DFT results

Formula	Space group	Theory	Result
monoclinic C17H40N8O10	C2, No. 5	r2SCAN+rVV10 shifted to the HSE06 gap	refractive index at long wavelengths 1.58; electronic permittivity 2.51; refractive index at 589 nm 1.60; birefringence at long wavelengths 0.078; birefringence at 589 nm 0.082; Abbe number 59
monoclinic KFeCr2O7(O2)	P2_1/m, No. 11	r2SCAN+U shifted to the HSE06 gap	refractive index at long wavelengths 2.16; electronic permittivity 4.68; refractive index at 589 nm 2.59; birefringence at long wavelengths 0.197; birefringence at 589 nm 0.858; onset of direct absorption at 1 per μm 1.96 eV
orthorhombic chromium vanadium oxide CrVO4	Imma, No. 74	r2SCAN+U shifted to the HSE06 gap	refractive index at long wavelengths 2.53; electronic permittivity 6.39; refractive index at 589 nm 2.73; birefringence at long wavelengths 0.299; birefringence at 589 nm 0.390; onset of direct absorption at 1 per μm 2.62 eV
trigonal TlGeRuO6	P312, No. 149	r2SCAN shifted to the HSE06 gap	refractive index at long wavelengths 2.56; electronic permittivity 6.55; refractive index at 589 nm 2.94; birefringence at long wavelengths 0.199; birefringence at 589 nm 0.370; onset of direct absorption at 1 per μm 2.30 eV
Tl4HgCl4	I4/m	r2SCAN+rVV10 shifted to the HSE06 gap	refractive index at long wavelengths 2.20; electronic permittivity 4.82; refractive index at 589 nm 2.37; birefringence at long wavelengths 0.187; birefringence at 589 nm 0.280; onset of direct absorption at 1 per μm 2.74 eV
orthorhombic potassium nickel scandium fluoride KNiScF6	Imma, No. 74	r2SCAN+U shifted to the HSE06 gap	refractive index at long wavelengths 1.43; electronic permittivity 2.04; refractive index at 589 nm 1.44; birefringence at long wavelengths 0.025; birefringence at 589 nm 0.027; Abbe number 70
tetragonal ThNAt	P4/nmm, No. 129	r2SCAN+rVV10 shifted to the HSE06 gap	refractive index at long wavelengths 2.48; electronic permittivity 6.14; refractive index at 589 nm 2.60; birefringence at long wavelengths 0.121; birefringence at 589 nm 0.140; Abbe number 17
Ca2H2Te	I4/mmm	r2SCAN shifted to the HSE06 gap	refractive index at long wavelengths 2.39; electronic permittivity 5.71; refractive index at 589 nm 2.57; birefringence at long wavelengths 0.011; birefringence at 589 nm 0.033; onset of direct absorption at 1 per μm 2.68 eV
tetragonal Ba2NpSe2S2	I4/mmm, No. 139	r2SCAN+rVV10 shifted to the HSE06 gap	refractive index at long wavelengths 2.42; electronic permittivity 5.84; refractive index at 589 nm 2.71; birefringence at long wavelengths 0.048; birefringence at 589 nm 0.105; onset of direct absorption at 1 per μm 2.29 eV
triclinic C19H13N	P-1, No. 2	r2SCAN+rVV10 shifted to the HSE06 gap	refractive index at long wavelengths 1.95; electronic permittivity 3.80; refractive index at 589 nm 2.04; birefringence at long wavelengths 0.256; birefringence at 589 nm 0.301; Abbe number 13
NaMn(SO4)2	P-1	r2SCAN+U shifted to the HSE06 gap	refractive index at long wavelengths 1.73; electronic permittivity 2.99; refractive index at 589 nm 1.79; birefringence at long wavelengths 0.162; birefringence at 589 nm 0.212; Abbe number 13
monoclinic SrPtGeO5	C2/c, No. 15	r2SCAN shifted to the HSE06 gap	refractive index at long wavelengths 2.22; electronic permittivity 4.91; refractive index at 589 nm 2.45; birefringence at long wavelengths 0.056; birefringence at 589 nm 0.127; onset of direct absorption at 1 per μm 2.14 eV
LaBr2F	P63/mmc	r2SCAN+rVV10 shifted to the HSE06 gap	refractive index at long wavelengths 1.88; electronic permittivity 3.54; refractive index at 589 nm 1.92; birefringence at long wavelengths 0.006; birefringence at 589 nm 0.004; Abbe number 31
rhombohedral potassium silver yttrium bromide KAg2YBr6	R3, No. 146	r2SCAN+rVV10 shifted to the HSE06 gap	refractive index at long wavelengths 1.91; electronic permittivity 3.66; refractive index at 589 nm 1.97; birefringence at long wavelengths 0.007; birefringence at 589 nm 0.009; Abbe number 23
cubic potassium magnesium plutonium oxide K4MgPu3O12	Im-3m, No. 229	r2SCAN shifted to the HSE06 gap	refractive index at long wavelengths 2.30; electronic permittivity 5.31; refractive index at 589 nm 2.75; onset of direct absorption at 1 per μm 2.36 eV; calculated onset above band gap 0.24 eV; onset of direct absorption at 10 per μm 2.38 eV
trigonal BiCuP2Se6	P-31c, No. 163	r2SCAN shifted to the HSE06 gap + spin-orbit coupling	refractive index at long wavelengths 3.26; electronic permittivity 10.7; refractive index at 589 nm 3.43; birefringence at long wavelengths 0.673; birefringence at 589 nm 0.798; onset of direct absorption at 1 per μm 1.54 eV
orthorhombic radium gadolinium copper selenide RaGdCuSe3	Cmcm, No. 63	r2SCAN+rVV10 shifted to the HSE06 gap	refractive index at long wavelengths 2.55; electronic permittivity 6.49; refractive index at 589 nm 2.75; birefringence at long wavelengths 0.097; birefringence at 589 nm 0.121; onset of direct absorption at 1 per μm 2.56 eV
monoclinic strontium copper fluoride SrCu2F6	C2/m, No. 12	r2SCAN shifted to the HSE06 gap	refractive index at long wavelengths 1.45; electronic permittivity 2.12; refractive index at 589 nm 1.46; birefringence at long wavelengths 0.064; birefringence at 589 nm 0.069; Abbe number 76
tetragonal magnesium zinc oxide Mg15ZnO16	P4/mmm, No. 123	r2SCAN shifted to the HSE06 gap	refractive index at long wavelengths 1.70; electronic permittivity 2.89; refractive index at 589 nm 1.72; birefringence at long wavelengths 0.000; birefringence at 589 nm 0.000; Abbe number 66
orthorhombic Sc-V-Ni-Sn compound ScVNi2Sn2	Pmn2_1, No. 31	r2SCAN shifted to the HSE06 gap	refractive index at long wavelengths 4.88; electronic permittivity 23.8; refractive index at 589 nm 3.89; birefringence at long wavelengths 0.034; birefringence at 589 nm 0.337; onset of direct absorption at 1 per μm 0.98 eV
monoclinic In2SnI2Br2	C2/m, No. 12	r2SCAN+rVV10 shifted to the HSE06 gap	refractive index at long wavelengths 2.64; electronic permittivity 6.96; refractive index at 589 nm 3.04; birefringence at long wavelengths 0.341; birefringence at 589 nm 0.711; onset of direct absorption at 1 per μm 1.76 eV
cubic cesium palladium hydride Cs2PdH6	Fm-3m, No. 225	r2SCAN shifted to the HSE06 gap	refractive index at long wavelengths 1.75; electronic permittivity 3.05; refractive index at 589 nm 1.80; Abbe number 20; onset of direct absorption at 1 per μm 4.39 eV; calculated onset above band gap 0.00 eV
monoclinic lead neptunium bromide PbNpBr6	C2/m, No. 12	r2SCAN+rVV10 shifted to the HSE06 gap	refractive index at long wavelengths 2.04; electronic permittivity 4.16; refractive index at 589 nm 2.13; birefringence at long wavelengths 0.105; birefringence at 589 nm 0.147; onset of direct absorption at 1 per μm 2.58 eV
trigonal thallium lead scandium chloride TlPbScCl6	P-31c, No. 163	r2SCAN shifted to the HSE06 gap + spin-orbit coupling	refractive index at long wavelengths 1.91; electronic permittivity 3.64; refractive index at 589 nm 1.97; birefringence at long wavelengths 0.069; birefringence at 589 nm 0.081; Abbe number 21